monoclinic hafnium dioxide, nitrogen in an interstitial position, M<sub>tot</sub> = 0 μ_B at q = +1, M<sub>tot</sub> = 1 μ_B at q = 0, metastable state at q = 0 by DD-r²SCAN + one-dimensional multiphonon theory with HSE06 coupling (remark: depends on the cell's size; the carrier changes its orbital on the way; from an extrapolated curve; near or past the s-wave limit, so it only shows fast capture; such values missed their lab check badly, and real capture can be far faster) -> direct multiphonon capture cross-section at 300 K (electron capture at charge +1) 7.2e-13 cm²